At the HSE06 level, a Si dangling bond back-bonded to three Si atoms near the SiO₂/Si(001) interface (0.7 Å into the Si from interface 2, total charge +1, reaction: Si-H → bare Si + H in a nearby bond) (remark: one path at one site in one model; this method missed its lab check) shows an energy of the transition state relative to the neutral passivated site alone and a hole at the valence edge of Si of 2.18 eV.